First-principles data

Calculations on *MoO₂Cl₂ + *B → *MoO₂Cl + *BCl on Mo(321) with harmonic transition-state theory on optB88-vdW//rev-vdW-DF2 (remark: the same calculation in rev-vdW-DF2 missed its lab check on barriers; only an estimate, as no saddle converged) yield a 200 °C forward rate constant per site at unit coverages, log10(k/s⁻¹) of 0.6, a 300 °C forward rate constant per site at unit coverages, log10(k/s⁻¹) of 2.9, a 400 °C forward rate constant per site at unit coverages, log10(k/s⁻¹) of 4.5 and a log10 of the reverse reaction rate per site in s⁻¹ at unit coverages and 300 °C of 3.5.
Calculations on the reaction CH* → C* + H* on Si-terminated C54-TiSi2(111) with harmonic transition-state theory on r²SCAN+rVV10//rev-vdW-DF2 (remark: the same calculation in rev-vdW-DF2 missed its lab check on barriers) yield a decadic logarithm of the forward rate coefficient in s⁻¹ at 200 °C of 0.8, a decadic logarithm of the forward rate coefficient in s⁻¹ at 300 °C of 3.0 and a decadic logarithm of the forward rate coefficient in s⁻¹ at 400 °C of 4.5.
Calculations on the H-transfer step from adsorbed CH₂CHCHCH₂ to the Rh(111) surface, CH₂CHCHCH₂* → CH₂CHCCH₂* + H* with harmonic transition-state theory on rev-vdW-DF2 (remark: this method missed its lab check on barriers) yield a decadic logarithm of the forward rate coefficient in s⁻¹ at 200 °C of 9.8, a decadic logarithm of the forward rate coefficient in s⁻¹ at 300 °C of 10.3, a decadic logarithm of the forward rate coefficient in s⁻¹ at 400 °C of 10.7, a log10 of the reverse reaction rate per site in s⁻¹ at unit coverages and 300 °C of 8.9 and a log10 of the reaction probability per gas-surface collision at 300 °C of 0.0.
With harmonic transition-state theory on RPBE//rev-vdW-DF2, we obtain for Ru(101̄5): cyclo[CCHCH(O)CHCHCH]* → cyclo[CCCH(O)CHCHCH]* + H* a decadic logarithm of the forward rate coefficient in s⁻¹ at 200 °C of 10.6, a decadic logarithm of the forward rate coefficient in s⁻¹ at 300 °C of 11.1, a decadic logarithm of the forward rate coefficient in s⁻¹ at 400 °C of 11.4 and a log10 of the reverse reaction rate per site in s⁻¹ at unit coverages and 300 °C of 6.6.
With harmonic transition-state theory on r²SCAN+rVV10//rev-vdW-DF2, we obtain for N₂H₄(ads) → 2 NH₂(ads) on Ir(111) with 13.6 preadsorbed F atoms per nm² (surface cell area 1.03 nm²) (remark: the same calculation in rev-vdW-DF2 missed its lab check on clean surfaces' barriers; no saddle, and the path may rise further) a decadic logarithm of the forward rate coefficient in s⁻¹ at 200 °C of 4.3, a decadic logarithm of the forward rate coefficient in s⁻¹ at 300 °C of 6.0, a decadic logarithm of the forward rate coefficient in s⁻¹ at 400 °C of 7.2 and a log10 of the reverse reaction rate per site in s⁻¹ at unit coverages and 300 °C of 7.2.
Calculations on the elementary step MoBr₂* + H* → MoBr* + HBr* on β-Mo₂N(001) with mixed Mo/N termination with harmonic transition-state theory on RPBE//rev-vdW-DF2 (remark: the program warned about an electronic state; only an estimate, as no saddle converged) yield a 200 °C forward rate constant per site at unit coverages, log10(k/s⁻¹) of -14.5, a 300 °C forward rate constant per site at unit coverages, log10(k/s⁻¹) of -9.7, a 400 °C forward rate constant per site at unit coverages, log10(k/s⁻¹) of -6.4 and a log10 of the reverse reaction rate per site in s⁻¹ at unit coverages and 300 °C of 6.9.
Calculations on the reaction CHOH* → COH* + H* on Si-terminated tetragonal MoSi2(112) with harmonic transition-state theory on rev-vdW-DF2 (remark: this method missed its lab check on barriers; the surface itself rearranges) yield a decadic logarithm of the forward rate coefficient in s⁻¹ at 200 °C of 2.8, a decadic logarithm of the forward rate coefficient in s⁻¹ at 300 °C of 4.7 and a decadic logarithm of the forward rate coefficient in s⁻¹ at 400 °C of 6.0.
With harmonic transition-state theory on r²SCAN+rVV10//rev-vdW-DF2, we obtain for the step in which adsorbed AlCl₂ and adsorbed NiCl₂ react to give adsorbed AlCl₃ and adsorbed NiCl on Al/Ni-terminated NiAl(110) (remark: the same calculation in rev-vdW-DF2 missed its lab check on barriers; the saddle is only one stage's, and another may be higher; DFT didn't follow the whole path) a 200 °C forward rate constant per site at unit coverages, log10(k/s⁻¹) of 7.9, a 300 °C forward rate constant per site at unit coverages, log10(k/s⁻¹) of 8.6, a 400 °C forward rate constant per site at unit coverages, log10(k/s⁻¹) of 9.1 and a log10 of the reverse reaction rate per site in s⁻¹ at unit coverages and 300 °C of 8.8.
Calculations on the H-transfer step from adsorbed CH₃C(O)CHC(CH₂)O to the Ni(111) surface, CH₃C(O)CHC(CH₂)O* → CH₂C(O)CHC(CH₂)O* + H* with harmonic transition-state theory on rev-vdW-DF2 (remark: this method missed its lab check on barriers) yield a decadic logarithm of the forward rate coefficient in s⁻¹ at 200 °C of 7.7, a decadic logarithm of the forward rate coefficient in s⁻¹ at 300 °C of 8.6, a decadic logarithm of the forward rate coefficient in s⁻¹ at 400 °C of 9.2 and a log10 of the reverse reaction rate per site in s⁻¹ at unit coverages and 300 °C of 8.1.
With harmonic transition-state theory on r²SCAN+rVV10//rev-vdW-DF2, we obtain for the elementary step CH₃CH₂CH₂* → CH₃CHCH₂* + H* at the Al/Rh-terminated (110) surface of RhAl (remark: the same calculation in rev-vdW-DF2 missed its lab check on barriers) a decadic logarithm of the forward rate coefficient in s⁻¹ at 200 °C of 8.7, a decadic logarithm of the forward rate coefficient in s⁻¹ at 300 °C of 9.4, a decadic logarithm of the forward rate coefficient in s⁻¹ at 400 °C of 9.9 and a log10 of the reverse reaction rate per site in s⁻¹ at unit coverages and 300 °C of 3.9.
With harmonic transition-state theory on RPBE//rev-vdW-DF2, we obtain for the reaction RuO(OH)* + H* → RuO* + H2O* on Al-terminated RuAl(100) (remark: a lower path, on which other bonds change too, may exist; only an estimate, as no saddle converged) a 200 °C forward rate constant per site at unit coverages, log10(k/s⁻¹) of -0.1, a 300 °C forward rate constant per site at unit coverages, log10(k/s⁻¹) of 2.2 and a 400 °C forward rate constant per site at unit coverages, log10(k/s⁻¹) of 3.8.
Calculations on dissociation of adsorbed P2 into 2 P adatoms on the Si-terminated Mo₃Si(110) surface with harmonic transition-state theory on r²SCAN+rVV10//rev-vdW-DF2 (remark: the same calculation in rev-vdW-DF2 missed its lab check on barriers; a bond is so stretched that an adsorbate may be little more than its pieces) yield a decadic logarithm of the forward rate coefficient in s⁻¹ at 200 °C of 9.9, a decadic logarithm of the forward rate coefficient in s⁻¹ at 300 °C of 10.4 and a decadic logarithm of the forward rate coefficient in s⁻¹ at 400 °C of 10.7.
Calculations on the dissociation of CH₃CH* into CH₂CH* and H* on the Si-terminated TiSi(210) surface (lattice parameters b < c < a) with harmonic transition-state theory on r²SCAN+rVV10//rev-vdW-DF2 (remark: the same calculation in rev-vdW-DF2 missed its lab check on barriers) yield a decadic logarithm of the forward rate coefficient in s⁻¹ at 200 °C of 7.0, a decadic logarithm of the forward rate coefficient in s⁻¹ at 300 °C of 8.1, a decadic logarithm of the forward rate coefficient in s⁻¹ at 400 °C of 8.8 and a log10 of the reverse reaction rate per site in s⁻¹ at unit coverages and 300 °C of 10.8.
With harmonic transition-state theory on optB88-vdW//rev-vdW-DF2, we obtain for the reaction CoH(PF3)2* → Co(PF3)2* + H* on Co/Si-terminated CoSi(100) (remark: the same calculation in rev-vdW-DF2 missed its lab check on barriers) a decadic logarithm of the forward rate coefficient in s⁻¹ at 200 °C of 9.1, a decadic logarithm of the forward rate coefficient in s⁻¹ at 300 °C of 9.9 and a decadic logarithm of the forward rate coefficient in s⁻¹ at 400 °C of 10.4.
With harmonic transition-state theory on r²SCAN+rVV10//rev-vdW-DF2, we obtain for the reaction Ni(dmap)* → Ni* + dmap* on Ni/Si-terminated NiSi(111) (dmap: 1-dimethylamino-2-propoxide) (remark: the same calculation in rev-vdW-DF2 missed its lab check on barriers) a decadic logarithm of the forward rate coefficient in s⁻¹ at 200 °C of 0.7, a decadic logarithm of the forward rate coefficient in s⁻¹ at 300 °C of 2.9, a decadic logarithm of the forward rate coefficient in s⁻¹ at 400 °C of 4.4 and a log10 of the reverse reaction rate per site in s⁻¹ at unit coverages and 300 °C of 6.4.
Calculations on the formation of surface-bound C₆H₆ and H from adsorbed cyclo[CH₂CHCHCHCHCH] on Cu(111) with harmonic transition-state theory on rev-vdW-DF2 (remark: this method missed its lab check on barriers) yield a decadic logarithm of the forward rate coefficient in s⁻¹ at 200 °C of 9.1, a decadic logarithm of the forward rate coefficient in s⁻¹ at 300 °C of 10.0, a decadic logarithm of the forward rate coefficient in s⁻¹ at 400 °C of 10.7 and a log10 of the reverse reaction rate per site in s⁻¹ at unit coverages and 300 °C of 3.6.
With harmonic transition-state theory on optB88-vdW//rev-vdW-DF2, we obtain for *Ta(CH₃)₃Cl₂ + *Al(CH₃)₂ → *Ta(CH₃)₃Cl + *Al(CH₃)₂Cl on Al-terminated Al₃Ta(110) (remark: the same calculation in rev-vdW-DF2 missed its lab check on barriers; an adsorbed state has a lower form, perhaps behind a barrier; only an estimate, as no saddle converged) a 200 °C forward rate constant per site at unit coverages, log10(k/s⁻¹) of 8.7, a 300 °C forward rate constant per site at unit coverages, log10(k/s⁻¹) of 9.3 and a 400 °C forward rate constant per site at unit coverages, log10(k/s⁻¹) of 9.8.
With harmonic transition-state theory on rev-vdW-DF2, we obtain for the reaction IrF* + H* → Ir* + HF* on Si-terminated IrSi(011) (axes b < a < c) (remark: this method missed its lab check on barriers; the saddle is only one stage's, and another may be higher; DFT didn't follow the whole path) a 200 °C forward rate constant per site at unit coverages, log10(k/s⁻¹) of 5.5, a 300 °C forward rate constant per site at unit coverages, log10(k/s⁻¹) of 6.7, a 400 °C forward rate constant per site at unit coverages, log10(k/s⁻¹) of 7.6 and a log10 of the reverse reaction rate per site in s⁻¹ at unit coverages and 300 °C of 11.7.
Calculations on the reaction H2* + Cl* → HCl* + H* on Ru/Si-terminated CsCl-type RuSi(110) with harmonic transition-state theory on rev-vdW-DF2 (remark: this method missed its lab check on barriers) yield a 200 °C forward rate constant per site at unit coverages, log10(k/s⁻¹) of 5.2, a 300 °C forward rate constant per site at unit coverages, log10(k/s⁻¹) of 6.4, a 400 °C forward rate constant per site at unit coverages, log10(k/s⁻¹) of 7.3 and a log10 of the reverse reaction rate per site in s⁻¹ at unit coverages and 300 °C of 11.0.
Calculations on HCHO* → CH₂* + O* on the Al-terminated θ-CuAl₂(001) surface with harmonic transition-state theory on optB88-vdW//rev-vdW-DF2 (remark: the same calculation in rev-vdW-DF2 missed its lab check on barriers) yield a decadic logarithm of the forward rate coefficient in s⁻¹ at 200 °C of 8.0, a decadic logarithm of the forward rate coefficient in s⁻¹ at 300 °C of 9.0, a decadic logarithm of the forward rate coefficient in s⁻¹ at 400 °C of 9.7, a log10 of the reverse reaction rate per site in s⁻¹ at unit coverages and 300 °C of -7.0 and a log10 of the reaction probability per gas-surface collision at 300 °C of 0.0.
With harmonic transition-state theory on RPBE//rev-vdW-DF2, we obtain for the H-transfer step from adsorbed CH₃CC to the W(110) surface, CH₃CC* → CH₂CC* + H* a decadic logarithm of the forward rate coefficient in s⁻¹ at 200 °C of 5.2, a decadic logarithm of the forward rate coefficient in s⁻¹ at 300 °C of 6.6, a decadic logarithm of the forward rate coefficient in s⁻¹ at 400 °C of 7.5 and a log10 of the reverse reaction rate per site in s⁻¹ at unit coverages and 300 °C of 7.6.